{"compound": "bare Cu(111)", "system": "reaction [C2H2N3]* + Ru(tmm)(CO)3 → [C2H2N3]Ru(tmm)(CO)2* + CO (Ru(tmm)(CO)3 = tricarbonyl(trimethylenemethane)ruthenium) at a full inhibitor layer of 1,2,4-triazole (bound by triazole → C2H2N3* + ½ H2; 5.4 per nm²), less one molecule per cell,, 1.48 nm² cell, gas at 10 Pa", "method": "transition-state theory on rev-vdW-DF2//r2SCAN+rVV10", "remark": "not checked against measurements; with estimated vibrations", "EA (Arrhenius) for volatile product desorption at 250 °C [eV]": 0.25, "log10 of the rate coefficient for desorption of the gaseous product in s⁻¹ at 250 °C": 12.1}
{"compound": "(2×1)-reconstructed Si₀.₅Ge₀.₅(100) with each dimer atom capped by one H", "system": "(cyclopentadienyl)tris(dimethylamido)hafnium adsorbed, slab cell with a surface area of 1.22 nm²", "method": "transition-state theory on rev-vdW-DF2//r2SCAN+rVV10", "remark": "not checked against measurements; one random arrangement of the alloy", "log10 of the rate coefficient for molecular desorption in s⁻¹ at 150 °C": 12.7}
{"compound": "amorphous Si3N4 with 4.3 NH2 and 4.3 NH per nm²", "system": "HfCl4 adsorbed on a full inhibitor layer of phenol (bound by phenol → C6H5O* + H*; 1.7 per nm²), less one molecule per cell,, 1.16 nm² cell, gas at 10 Pa", "method": "transition-state theory on rev-vdW-DF2//r2SCAN+rVV10", "remark": "not checked against measurements; one patch of a glass that a learned potential made; the slab has a lower form; with estimated vibrations", "log10 θ_mol,eq (fractional, non-reactive) at 250 °C": 0.0}
{"compound": "W(110) (clean surface)", "system": "reaction Hf(NMe2)4 → C8H23HfN4* + H* (by C-H scission; Hf(NMe2)4 = tetrakis(dimethylamido)hafnium) at a full inhibitor layer of phenylphosphonic acid (bound by PhPO3H2 → PC6H6O3* + ½ H2; 2.0 per nm²), 1.48 nm² surface unit cell, gas-phase pressure of 10 Pa", "method": "transition-state theory on optB88-vdW//r2SCAN+rVV10", "remark": "not checked against measurements; an unconfirmed saddle; other bonds change too; the true top may be higher; with estimated vibrations", "log10 of the forward rate constant from the adsorbed state (s⁻¹) at 250 °C": 9.2}
{"compound": "bare Mo(110)", "system": "MoO2Cl2 adsorbed on a full inhibitor layer of benzoic acid (bound by PhCOOH → C7H5O2* + ½ H2; 2.0 per nm²), less one molecule per cell,, 1.54 nm² cell", "method": "r2SCAN+rVV10", "shortest distance from the molecule's O to the surface's Mo [Å]": 2.04, "smallest adsorbate–substrate Mo–Mo separation [Å]": 2.29, "height of the precursor Mo atom above the topmost heavy atom of the undisturbed layer [Å]": -0.5, "Bader net charge of the adsorbate [e]": -2.51}
{"compound": "bare (100) face of TiN", "system": "reaction Mo(CO)6 → Mo(CO)5* + CO* at a full inhibitor layer of benzenethiol (bound by PhSH → C6H5S* + ½ H2; 2.8 per nm²), less one molecule per cell,, slab cell with a surface area of 1.78 nm²", "method": "optB88-vdW//r2SCAN+rVV10", "remark": "not checked against measurements; its electronic state is in doubt; the inhibitors move aside, over an unknown barrier", "activation barrier relative to the adsorbed state [eV]": 1.05}
{"compound": "amorphous SiO₂ with 4.1×10¹⁴ OH/cm²", "system": "(1,3-cyclohexadiene)(methylcyclopentadienyl)iridium adsorbed on a full inhibitor layer of (dimethylamino)trimethylsilane (bound by SiMe3(NMe2) + H* → SiC3H9* + C2H7N; 2.8 per nm²), slab cell with a surface area of 1.45 nm²", "method": "r2SCAN+rVV10", "remark": "one patch of a glass that a learned potential made; the slab has a lower form", "shortest distance from the molecule's H to the surface's O [Å]": 2.43, "height of the precursor Ir atom above the topmost heavy atom of the undisturbed layer [Å]": 1.5, "Bader net charge of the adsorbate [e]": 0.00}
{"compound": "Ru(0001) (clean surface)", "system": "reaction [C3H3N2]* + Ru(tmm)(CO)3 → [C3H3N2]Ru(tmm)(CO)2* + CO (Ru(tmm)(CO)3 = tricarbonyl(trimethylenemethane)ruthenium) at a full inhibitor layer of imidazole (bound by imidazole → C3H3N2* + ½ H2; 4.4 per nm²), less one molecule per cell,, 1.57 nm² surface unit cell, gas-phase pressure of 10 Pa", "method": "transition-state theory on optB88-vdW//r2SCAN+rVV10", "remark": "not checked against measurements; from a constrained structure, not a true saddle; other bonds change too; the top may be a constrained point on the way into the layer; with estimated vibrations", "log10 of the net turnover frequency in s⁻¹ at 150 °C, neglecting competing reactions": -11.6, "log10 of the net turnover frequency in s⁻¹ at 250 °C, neglecting competing reactions": -9.7, "log10 of the net turnover frequency in s⁻¹ at 350 °C, neglecting competing reactions": -8.3}
{"compound": "native cobalt oxide, modelled as wurtzite CoO(0001) with 5.7 bridging OH/nm²", "system": "reaction Ru(tmm)(CO)3 → C7H5O3Ru* + H* (by C-H scission, and then H2O leaves to the gas; Ru(tmm)(CO)3 = tricarbonyl(trimethylenemethane)ruthenium) at a full inhibitor layer of ethanol (bound by EtOH + OH* → C2H5O* + H2O; 5.7 per nm²), less one molecule per cell,, 1.40 nm² surface unit cell, gas-phase pressure of 10 Pa", "method": "transition-state theory on r2SCAN+rVV10", "remark": "not checked against measurements; from a constrained structure, not a true saddle; other bonds change too; the inhibitors move aside, over an unknown barrier; with estimated vibrations", "log10 of the rate constant of the reverse reaction in s⁻¹ at 250 °C": 3.6}
{"compound": "4H-SiC(0001), with one H on each top Si atom", "system": "reaction Si-H* + Ru(tmm)(CO)3 → Si-Ru(CO)3(tmm·H)* (Ru(tmm)(CO)3 = tricarbonyl(trimethylenemethane)ruthenium), 0.98 nm² cell", "method": "rev-vdW-DF2//r2SCAN+rVV10", "remark": "not checked against measurements; on the hexagonally stacked one of this polytype's two terraces", "reaction energy from the separated reactants to the adsorbed products [eV]": 0.07}
{"compound": "monoclinic HfO₂(001) (aminated, bridging NH₂: 3.8 nm⁻², bridging OH: 3.8 nm⁻²)", "system": "reaction [C4H9S]* + HfCl4 → Cl* + [C4H9S]HfCl3 at a full inhibitor layer of butanethiol (bound by BuSH + NH2* → C4H9S* + NH3; 3.8 per nm²), 1.06 nm² surface unit cell, gas-phase pressure of 10 Pa", "method": "transition-state theory on optB88-vdW//r2SCAN+rVV10", "remark": "not checked against measurements; from a constrained structure, not a true saddle; the constraint may raise the top; the slab has a lower form; with estimated vibrations", "log10 of the forward rate constant from the adsorbed state (s⁻¹) at 250 °C": 1.9}
{"compound": "Si(100)-2×1 fully covered by H–Si–Si–OH dimers with the same orientation along the row", "system": "reaction O-H* + HfCp(NMe2)3 → O-Hf(C5H5)(NMe2)2* + HNMe2 (HfCp(NMe2)3 = (cyclopentadienyl)tris(dimethylamido)hafnium), slab cell with a surface area of 1.18 nm²", "method": "r2SCAN+rVV10", "remark": "this method missed its lab check on barriers", "activation barrier relative to the adsorbed state [eV]": 0.03, "energy of the transition state with respect to the separated reactants [eV]": -0.96}
{"compound": "native oxide of molybdenum, modeled as amorphous MoO₃ with 4.1 OH per nm²", "system": "reaction O-H* + Ru(tmm)(CO)3 → O-Ru(CO)3(tmm·H)* (Ru(tmm)(CO)3 = tricarbonyl(trimethylenemethane)ruthenium) at a full inhibitor layer of butylphosphonic acid (bound by BuPO3H2 + OH* → PC4H10O3* + H2O; 3.4 per nm²), less one molecule per cell,, slab cell with a surface area of 1.46 nm²", "method": "HSE06-D3(BJ)//r2SCAN+rVV10", "remark": "not checked against measurements; from a constrained structure, not a true saddle; one patch of a glass that a learned potential made; the reference layer relaxed to a lower form", "energy of the transition state with respect to the separated reactants [eV]": 1.05, "shift of the transition-state energy by the inhibitor, inhibited less uninhibited surface, each at its best site [eV]": 1.07}
{"compound": "bare β-Mo2N(001)", "system": "reaction HfCl4 → HfCl3* + Cl*, 1.44 nm² surface unit cell, gas-phase pressure of 10 Pa", "method": "transition-state theory on optB88-vdW//r2SCAN+rVV10", "remark": "r2SCAN+rVV10 missed its lab check on sticking probabilities; its electronic state is in doubt; r2SCAN+rVV10's magnetism here may be an artefact; the slab has a lower form", "kB T² d ln k/dT for the reaction from the adsorbed state at 250 °C [eV]": 0.84, "log10 of the forward rate constant from the adsorbed state (s⁻¹) at 250 °C": 5.3, "lg(rf / s⁻¹) per site, reverse reaction excluded, T = 250 °C": 4.1}
{"compound": "bare Cu(111) versus bare amorphous HfO2", "system": "initial uptake of (cyclopentadienyl)tris(dimethylamido)hafnium with no inhibitor, precursor at 10 Pa", "method": "transition-state theory on optB88-vdW//r2SCAN+rVV10 (no better than guessing on published processes)", "remark": "r2SCAN+rVV10 missed its lab check on sticking probabilities; first steps on ideal surfaces, not a film's selectivity; one patch of a glass that a learned potential made; this approach missed its lab check on selectivity; uptake on Cu(111) may be too high; uptake on bare HfO2 may be too high", "log10 of the uptake rate on Cu(111) over that on bare HfO₂ at 150 °C": -0.1, "log10 of the uptake rate on Cu(111) over that on bare HfO₂ at 250 °C": -0.8, "log10 of the uptake rate on Cu(111) over that on bare HfO₂ at 350 °C": -1.6}
{"compound": "Rh(111) (clean surface)", "system": "reaction Ru(EtCp)2 → C14H17Ru* + H* (by C-H scission; Ru(EtCp)2 = bis(ethylcyclopentadienyl)ruthenium) at a full inhibitor layer of aniline (bound by aniline → C6H6N* + ½ H2; 3.0 per nm²), 0.99 nm² surface unit cell, gas-phase pressure of 10 Pa", "method": "transition-state theory on rev-vdW-DF2//r2SCAN+rVV10", "remark": "not checked against measurements; crowded by its periodic images; its electronic state is in doubt; r2SCAN+rVV10's magnetism here may be an artefact; with estimated vibrations", "kB T² d ln k/dT for the reaction from the adsorbed state at 250 °C [eV]": 1.74, "log10 of the forward rate constant from the adsorbed state (s⁻¹) at 250 °C": -3.7}
{"compound": "hydroxylated m-ZrO₂(-111) with 4.5 bridging OH/nm²", "system": "reaction O-H* + Mo(cht)(CO)3 → O-Mo(CO)3(cht·H)* (Mo(cht)(CO)3 = tricarbonyl(cycloheptatriene)molybdenum), slab cell with a surface area of 1.33 nm²", "method": "rev-vdW-DF2//r2SCAN+rVV10", "remark": "r2SCAN+rVV10 missed its lab check on barriers", "energy of the transition state with respect to the separated reactants [eV]": -0.20, "highest energy barrier from a minimum lying on the path itself [eV]": 0.67}
{"compound": "bare NiSi(010) slab cut from the Pnma cell with b as its shortest edge", "system": "reaction MoCl5 → MoCl4* + Cl* at a full inhibitor layer of butanethiol (bound by BuSH → C4H9S* + H*; 4.4 per nm²), slab cell with a surface area of 1.13 nm²", "method": "r2SCAN+rVV10", "remark": "the slab has a lower form", "q_Bader of the reacting Mo atom at the transition state [e]": 1.68, "q_Bader of the reacting Cl atom at the transition state [e]": -0.62}
{"compound": "amorphous WO₃ with an OH density of 4.1 nm⁻², as a model of native W oxide", "system": "reaction O-H* + MoCl5 → O-MoCl4* + HCl at a full inhibitor layer of ethanol (bound by EtOH + OH* → C2H5O* + H2O; 3.4 per nm²), less one molecule per cell,, slab cell with a surface area of 1.46 nm²", "method": "optB88-vdW//r2SCAN+rVV10", "remark": "not checked against measurements; a lower path may exist; from a constrained structure, not a true saddle; one patch of a glass that a learned potential made; the products lie above the transition state", "energy of the transition state with respect to the separated reactants [eV]": -0.05, "shift of the transition-state energy by the inhibitor, inhibited less uninhibited surface, each at its best site [eV]": 0.33}
{"compound": "θ-TaN(0001) bearing a full NH overlayer in the N sites of the following layer", "system": "MoF6 adsorbed, slab cell with a surface area of 0.89 nm²", "method": "optB88-vdW//r2SCAN+rVV10", "remark": "not checked against measurements; includes a rearrangement of the surface; its electronic state is in doubt", "adsorption energy of the intact molecule, negative when bound [eV]": -1.46}
{"compound": "Ru(0001) surface covered by disordered RuO₂ with 3.8 OH/nm² (Ru native-oxide model)", "system": "reaction [C4H11O3P]* + Ru(tmm)(CO)3 → [C4H11O3P]Ru(tmm)(CO)2* + CO (Ru(tmm)(CO)3 = tricarbonyl(trimethylenemethane)ruthenium) at a full inhibitor layer of butylphosphonic acid (bound by BuPO3H2 + OH* → PC4H10O3* + H2O; 3.8 per nm²), less one molecule per cell,, 1.57 nm² surface unit cell, gas-phase pressure of 10 Pa", "method": "transition-state theory on r2SCAN+rVV10", "remark": "not checked against measurements; an unconfirmed saddle; its electronic state is in doubt; one patch of a glass that a learned potential made; the reference layer relaxed to a lower form; with estimated vibrations", "log10 of the reaction probability per impingement at T = 250 °C": -17.0}
{"compound": "Pt(111) (clean surface)", "system": "reaction HfCl4 → HfCl3* + Cl* at a full inhibitor layer of pyridine (bound by pyridine → C5H4N* + ½ H2; 4.2 per nm²), 1.67 nm² surface unit cell, gas-phase pressure of 10 Pa", "method": "transition-state theory on r2SCAN+rVV10", "remark": "not checked against measurements; the inhibitors move aside, over an unknown barrier; the product can fall back, so it assumes a further step that takes 1 s; with estimated vibrations", "log10 of the net turnover frequency in s⁻¹ at 150 °C, neglecting competing reactions": -24.2, "log10 of the net turnover frequency in s⁻¹ at 250 °C, neglecting competing reactions": -22.0, "log10 of the net turnover frequency in s⁻¹ at 350 °C, neglecting competing reactions": -20.4}
{"compound": "amorphous Al₂O₃ with 7.2×10¹⁴ OH/cm²", "system": "reaction O-H* + SiMe2Cl2 → O-SiMe2Cl* + HCl (SiMe2Cl2 = dichlorodimethylsilane), 1.11 nm² surface unit cell, gas-phase pressure of 10 Pa", "method": "transition-state theory on HSE06-D3(BJ)//r2SCAN+rVV10", "remark": "r2SCAN+rVV10 missed its lab check on sticking probabilities; a lower path may exist; an adduct forms first, over the path's highest saddle; one patch of a glass that a learned potential made; the adsorbed product is no minimum; the slab has a lower form", "log10 of the net turnover frequency in s⁻¹ at 150 °C, neglecting competing reactions": 1.7, "log10 of the net turnover frequency in s⁻¹ at 250 °C, neglecting competing reactions": 1.2, "log10 of the net turnover frequency in s⁻¹ at 350 °C, neglecting competing reactions": 0.8, "log10 of the net turnover frequency in s⁻¹ at 450 °C, neglecting competing reactions": 0.6}